The complex formed by interstitial H and B at the Ga position in GaAs (charge -1, atom: As with 3 Ga at 2.41 to 2.42 Å, 2.2 Å from the defect) was studied in r²SCAN, where its QTAIM atomic charge of As in the ground state equals -0.58 e and its shift in the QTAIM atomic charge of As from its value in the defect-free crystal equals 0.09 e.

Within r²SCAN, C at the As position in AlAs (charge -1, atom: As with 4 Al at 2.45 to 2.53 Å, 3.9 Å from the defect) is found to have a QTAIM atomic charge of As in the ground state of -1.98 e and a shift in the QTAIM atomic charge of As from its value in the defect-free crystal of 0.01 e.

As_N at the inversion domain boundary with the IDB* structure on the (10-10) plane in GaN [P6_3mc] (charge state 0) was studied in r²SCAN, where its Bader charge of As at the site nearest the fault plane equals -1.07 e, its nearest-neighbor distance of As on the site nearest the fault plane equals 2.233 Å, its Bader charge of As far from the fault equals -1.02 e, its d_NN(As) far from the fault equals 2.247 Å and its V_rel (far from the fault) equals 17.3 Å³.

Substitutional As solute on the Ge site at a coherent (111) twin boundary in Ge [Fd-3m] (charge state +1) was studied in r2SCAN (VASP), where its Bader charge of As at the site nearest the fault plane equals -0.4 e, its minimum As–Ge separation for the site nearest the fault plane equals 2.507 Å, its distance of the As atom from its nominal position when occupying the site nearest the fault plane equals 0.00 Å, its Bader charge of As far from the fault equals -0.4 e, its d_min(As–Ge) far from the fault equals 2.506 Å and its As off-site displacement (far from the fault plane) equals 0.00 Å.

As on In's site at the coherent twin boundary on (111) in InAs [F-43m] (a rotation twin, charge 0) was studied in r²SCAN, where its Bader charge of As at the site nearest the fault plane equals 0.26 e, its nearest-neighbor distance of As on the site nearest the fault plane equals 2.63 Å, its Bader charge of As far from the fault equals 0.26 e, its d_NN(As) far from the fault equals 2.632 Å and its V_rel (far from the fault) equals 1.5 Å³.

Substitutional As on the Te site at the (111) intrinsic stacking fault in ZnTe [F-43m] (charge state -1) was studied in r²SCAN, where its Bader charge of As at the site nearest the fault plane equals -0.78 e, its nearest-neighbor distance of As on the site nearest the fault plane equals 2.402 Å, its Bader charge of As far from the fault equals -0.78 e and its d_NN(As) far from the fault equals 2.399 Å.

An As atom (bonded to 3 H, and to Cu of the surface) of intact adsorbed AsH3 on adsorbate-free Cu(111) (adsorbed at an areal density of 1.14/nm²) was studied in r2SCAN on r2SCAN+rVV10 geometries, where its Q_Bader of As (ground state) equals 0.75 e, its final-state Bader charge of As, including the core-hole charge equals 0.49 e and its screening electrons gained by the adsorbate with the core hole (Bader count, which overstates charge transfer) equals 0.68.

Si at the In position in CuAu-I ordered InGaAs2 [P-4m2] (+1 charge state, (001) monolayer superlattice of In and Ga planes approximating the largely random alloy) was studied in r²SCAN, where its mean QTAIM charge q(As) of 4 atoms 2.4 Å from the centre of the defect equals -0.74 e, its mean QTAIM charge q(In) of 4 atoms 4.1 Å from the centre of the defect equals 0.71 e and its mean QTAIM charge q(Ga) of 7 atoms 4.1 Å from the centre of the defect equals 0.68 e.

Within r²SCAN, substitutional As solute on the Ir site at a coherent (111) twin boundary in Ir [Fm-3m] is found to have a Bader charge of As at the site nearest the fault plane of 0.34 e, a nearest-neighbor distance of As on the site nearest the fault plane of 2.734 Å, a Bader charge of As far from the fault of 0.35 e, a d_NN(As) far from the fault of 2.726 Å and a V_rel (far from the fault) of 1.3 Å³.

As_P at the (110) APB in GaP [F-43m] (after a lateral shift from the ideal structure, charge state 0) was studied in r2SCAN (VASP), where its Bader charge of As at the site nearest the fault plane equals -0.4 e, its minimum As–P separation for the site nearest the fault plane equals 2.319 Å, its distance of the As atom from its nominal position when occupying the site nearest the fault plane equals 0.03 Å, its Bader charge of As far from the fault equals -0.7 e, its d_min(As–Ga) far from the fault equals 2.426 Å and its As off-site displacement (far from the fault plane) equals 0.00 Å.

Within r2SCAN on r2SCAN+rVV10 geometries, an As atom (in AsH2; bonded to 2 H, and to Si and Ti of the surface) of reacted AsH3 (split into AsH2 (on Si and Ti) and H (on Si and Ti)) on clean (001) face of TiSi2 in the C54 structure (adsorbed at an areal density of 0.64/nm²) (remark: the thin slab distorts; the surface is metastable, as it has a lower form; other products may be lower) is found to have a Q_Bader of As (ground state) of -0.06 e, a final-state Bader charge of As, including the core-hole charge of -0.19 e and a screening electrons gained by the adsorbate with the core hole (Bader count, which overstates charge transfer) of 0.75.

As_Al at the (0001) I1 stacking fault in AlN [P6_3mc] (charge state 0) was studied in r²SCAN, where its Bader charge of As at the site nearest the fault plane equals 1.30 e, its nearest-neighbor distance of As on the site nearest the fault plane equals 1.936 Å, its Bader charge of As far from the fault equals 1.31 e, its d_NN(As) far from the fault equals 1.942 Å and its V_rel (far from the fault) equals 7.3 Å³.

Within r²SCAN, substitutional As solute on the Rh site at a coherent (111) twin boundary in Rh [Fm-3m] is found to have a Bader charge of As at the site nearest the fault plane of 0.11 e, a nearest-neighbor distance of As on the site nearest the fault plane of 2.691 Å, a Bader charge of As far from the fault of 0.12 e, a d_NN(As) far from the fault of 2.685 Å and a V_rel (far from the fault) of 0.9 Å³.

Substitutional As on the Si site at the (111) extrinsic stacking fault in Si [Fd-3m] (charge state 0, with its electron or hole retained, as under heavy doping) was studied in r2SCAN (VASP), where its Bader charge of As at the site nearest the fault plane equals -1.1 e, its minimum As–Si separation for the site nearest the fault plane equals 2.419 Å, its distance of the As atom from its nominal position when occupying the site nearest the fault plane equals 0.00 Å, its Bader charge of As far from the fault equals -1.1 e, its d_min(As–Si) far from the fault equals 2.426 Å and its As off-site displacement (far from the fault plane) equals 0.00 Å.

Within r2SCAN (VASP), As on C's site at the triple Shockley stacking fault (5,3) on (0001) in SiC [P63mc] (4H polytype, Zhdanov numbers counted towards the Si face, charge +1) is found to have a Bader charge of As at the site nearest the fault plane of -1.9 e, a minimum As–Si separation for the site nearest the fault plane of 2.194 Å, a distance of the As atom from its nominal position when occupying the site nearest the fault plane of 0.02 Å, a Bader charge of As far from the fault of -1.9 e, a d_min(As–Si) far from the fault of 2.195 Å and an As off-site displacement (far from the fault plane) of 0.04 Å.

Substitutional As on the In site at the (111) intrinsic stacking fault in InP [F-43m] (charge state 0) was studied in r2SCAN (VASP), where its Bader charge of As at the site nearest the fault plane equals 0.4 e, its minimum As–P separation for the site nearest the fault plane equals 2.551 Å, its distance of the As atom from its nominal position when occupying the site nearest the fault plane equals 0.02 Å, its Bader charge of As far from the fault equals 0.4 e, its d_min(As–P) far from the fault equals 2.550 Å and its As off-site displacement (far from the fault plane) equals 0.00 Å.